CuAl$_{2}$ (I4/mcm, No. 140), vacancy-mediated migration of potassium, occupying the Al lattice site, associated with a missing Al atom
functional: PBEsol on r2SCAN geometries
remark: not checked against measurements
solute–vacancy binding enthalpy at 0 K (positive when the pair is bound): 1.46 eV

Ni$_{3}$Si (Pm$\bar{3}$m, No. 221), vacancy-mediated migration of rhodium, occupying the Ni lattice site, associated with a missing Ni atom
functional: optB86b-vdW on r2SCAN geometries
remark: not checked against measurements
solute–vacancy binding enthalpy at 0 K (positive when the pair is bound): 0.07 eV

V$_{2}$AlC (P6$_{3}$/mmc, No. 194), vacancy-mediated migration of tungsten, occupying the Al lattice site, associated with a missing Al atom
functional: r2SCAN
remark: not checked against measurements
solute–vacancy binding enthalpy at 0 K (positive when the pair is bound): -0.01 eV

Ni$_{2}$Si (Pnma, No. 62), vacancy-mediated migration of iron, Ni-substitutional, in a pair with V_Ni, axes chosen so that c > a > b
functional: r2SCAN
remark: not checked against measurements
solute–vacancy binding enthalpy at 0 K (positive when the pair is bound): 0.05 eV

NbB2 (P6/mmm), K migration by the vacancy mechanism, on Nb's site, paired with a vacancy of Nb
functional: PBEsol on r2SCAN geometries
remark: not checked against measurements
solute–vacancy binding enthalpy at 0 K (positive when the pair is bound): 0.01 eV

ZrN (Fm$\bar{3}$m, No. 225), vacancy-mediated migration of cadmium, occupying the N lattice site, associated with a missing N atom
functional: RPBE on r2SCAN geometries
remark: not checked against measurements
solute–vacancy binding enthalpy at 0 K (positive when the pair is bound): 0.12 eV

Ni$_{2}$Al$_{3}$ (P$\bar{3}$m1, No. 164), vacancy-mediated migration of lanthanum, occupying the Ni lattice site, associated with a missing Ni atom
functional: optB86b-vdW on r2SCAN geometries
remark: not checked against measurements; the host rearranges differently round the pair and the lone vacancy; in the lowest pair an atom of Al has filled the Ni vacancy and left its own site empty
solute–vacancy binding enthalpy at 0 K (positive when the pair is bound): 1.09 eV

ScAl (Pm-3m), Os migration by the vacancy mechanism, starting from Os on Sc's site and a vacancy of Sc, whose lowest pair has Os moved to Al's site
functional: RPBE on r2SCAN geometries
remark: not checked against measurements; the host rearranges differently round the pair and the lone vacancy
solute–vacancy binding enthalpy at 0 K (positive when the pair is bound): 0.55 eV

TiC (Fm$\bar{3}$m, No. 225), vacancy-mediated migration of iridium, occupying the C lattice site, associated with a missing C atom
functional: optB86b-vdW on r2SCAN geometries
remark: not checked against measurements
solute–vacancy binding enthalpy at 0 K (positive when the pair is bound): 0.56 eV

IrO$_{2}$ (P4$_{2}$/mnm, No. 136), vacancy-mediated migration of platinum, occupying the Ir lattice site, associated with a missing Ir atom
functional: optB86b-vdW on r2SCAN geometries
remark: not checked against measurements; a structure wasn't relaxed in its final electronic state
solute–vacancy binding enthalpy at 0 K (positive when the pair is bound): 0.08 eV

ZrSi$_{2}$ (Cmcm, No. 63), vacancy-mediated migration of zinc, on Si's site, paired with a Si vacancy, axes c < a < b
functional: r2SCAN
remark: not checked against measurements
solute–vacancy binding enthalpy at 0 K (positive when the pair is bound): -0.19 eV

TiAl$_{3}$ (I4/mmm, No. 139), vacancy-mediated migration of rhenium, from substitutional Re on the Al sublattice plus an Al vacancy, the most stable pair having Re on an Ti site
functional: r2SCAN
remark: not checked against measurements; the host rearranges differently round the pair and the lone vacancy
solute–vacancy binding enthalpy at 0 K (positive when the pair is bound): 0.85 eV

ZrC (Fm$\bar{3}$m, No. 225), vacancy-mediated migration of silver, occupying the Zr lattice site, associated with a missing Zr atom
functional: r2SCAN
remark: not checked against measurements; a lower resting form isn't counted
solute–vacancy binding enthalpy at 0 K (positive when the pair is bound): 3.01 eV

HfB2 (P6/mmm), Nb migration by the vacancy mechanism, on Hf's site, paired with a vacancy of Hf
functional: optB86b-vdW on r2SCAN geometries
remark: not checked against measurements; may not be converged with the cell's size
solute–vacancy binding enthalpy at 0 K (positive when the pair is bound): 0.31 eV

NbAl3 (I4/mmm), Re migration by the vacancy mechanism, starting from Re on Al's site and a vacancy of Al, whose lowest pair has Re moved to Nb's site
functional: PBEsol on r2SCAN geometries
remark: not checked against measurements; the host rearranges differently round the pair and the lone vacancy
solute–vacancy binding enthalpy at 0 K (positive when the pair is bound): 0.75 eV

RuAl (Pm$\bar{3}$m, No. 221), vacancy-mediated migration of niobium, from substitutional Nb on the Ru sublattice plus an Ru vacancy, the most stable pair having Nb on an Al site
functional: r2SCAN
remark: not checked against measurements; the host rearranges differently round the pair and the lone vacancy
solute–vacancy binding enthalpy at 0 K (positive when the pair is bound): 0.66 eV

NbSi$_{2}$ (P6$_{2}$22, No. 180), vacancy-mediated migration of scandium, occupying the Nb lattice site, associated with a missing Nb atom
functional: optB86b-vdW on r2SCAN geometries
remark: not checked against measurements
solute–vacancy binding enthalpy at 0 K (positive when the pair is bound): 0.13 eV

HfN (Fm$\bar{3}$m, No. 225), vacancy-mediated migration of beryllium, occupying the N lattice site, associated with a missing N atom
functional: r2SCAN
remark: not checked against measurements
solute–vacancy binding enthalpy at 0 K (positive when the pair is bound): 0.18 eV

TaSi2 (P6222), Sb migration by the vacancy mechanism, on Si's site, paired with a vacancy of Si
functional: PBEsol on r2SCAN geometries
remark: not checked against measurements
solute–vacancy binding enthalpy at 0 K (positive when the pair is bound): 0.70 eV

MoC (P$\bar{6}$m2, No. 187), vacancy-mediated migration of silver, occupying the C lattice site, associated with a missing C atom
functional: r2SCAN
remark: not checked against measurements; the host rearranges differently round the pair and the lone vacancy
solute–vacancy binding enthalpy at 0 K (positive when the pair is bound): 0.74 eV

TiB2 (P6/mmm), Rh migration by the vacancy mechanism, on Ti's site, paired with a vacancy of Ti
functional: r2SCAN
remark: not checked against measurements; may not be converged with the cell's size
solute–vacancy binding enthalpy at 0 K (positive when the pair is bound): 0.61 eV

NbN (P$\bar{6}$m2, No. 187), vacancy-mediated migration of rhenium, occupying the Nb lattice site, associated with a missing Nb atom
functional: PBEsol on r2SCAN geometries
remark: not checked against measurements
solute–vacancy binding enthalpy at 0 K (positive when the pair is bound): 0.14 eV

Pd$_{2}$Si (P$\bar{6}$2m, No. 189), vacancy-mediated migration of calcium, occupying the Pd lattice site, associated with a missing Pd atom
functional: RPBE on r2SCAN geometries
remark: not checked against measurements; the host rearranges differently round the pair and the lone vacancy
solute–vacancy binding enthalpy at 0 K (positive when the pair is bound): 0.31 eV

MoSi$_{2}$ (I4/mmm, No. 139), vacancy-mediated migration of lanthanum, occupying the Si lattice site, associated with a missing Si atom
functional: r2SCAN
remark: not checked against measurements; may not be converged with the cell's size
solute–vacancy binding enthalpy at 0 K (positive when the pair is bound): 2.45 eV

MoP (P$\bar{6}$m2, No. 187), vacancy-mediated migration of palladium, occupying the Mo lattice site, associated with a missing Mo atom
functional: PBEsol on r2SCAN geometries
remark: not checked against measurements; a structure wasn't relaxed in its final electronic state
solute–vacancy binding enthalpy at 0 K (positive when the pair is bound): 0.19 eV

Ti$_{2}$CN (I4$_{1}$/amd, No. 141), vacancy-mediated migration of sodium, atomically ordered alloy, impurity substituting for titanium and paired with a vacant titanium site
functional: optB86b-vdW on r2SCAN geometries
remark: not checked against measurements
solute–vacancy binding enthalpy at 0 K (positive when the pair is bound): -0.08 eV

HfC (Fm-3m), Cr migration by the vacancy mechanism, on Hf's site, paired with a vacancy of Hf
functional: optB86b-vdW on r2SCAN geometries
remark: not checked against measurements
solute–vacancy binding enthalpy at 0 K (positive when the pair is bound): 1.14 eV

Nb$_{2}$N (P$\bar{3}$1m, No. 162), vacancy-mediated migration of tantalum, occupying the Nb lattice site, associated with a missing Nb atom
functional: optB86b-vdW on r2SCAN geometries
remark: not checked against measurements
solute–vacancy binding enthalpy at 0 K (positive when the pair is bound): 0.03 eV

Ti2AlN (P63/mmc), Mn migration by the vacancy mechanism, on Al's site, paired with a vacancy of Al
functional: optB86b-vdW on r2SCAN geometries
remark: not checked against measurements
solute–vacancy binding enthalpy at 0 K (positive when the pair is bound): -0.05 eV

AuAl$_{2}$ (Fm$\bar{3}$m, No. 225), vacancy-mediated migration of germanium, occupying the Al lattice site, associated with a missing Al atom
functional: r2SCAN
remark: not checked against measurements
solute–vacancy binding enthalpy at 0 K (positive when the pair is bound): 0.26 eV

TiSi$_{2}$ (Fddd, No. 70), vacancy-mediated migration of scandium, on the Ti sublattice, in a pair with one Ti vacancy, cell setting with a < b < c
functional: r2SCAN
remark: not checked against measurements
solute–vacancy binding enthalpy at 0 K (positive when the pair is bound): 0.12 eV

RhSi (Pnma, No. 62), vacancy-mediated migration of beryllium, Si-substitutional, in a pair with V_Si, axes chosen so that c > a > b
functional: r2SCAN
remark: not checked against measurements
solute–vacancy binding enthalpy at 0 K (positive when the pair is bound): 0.09 eV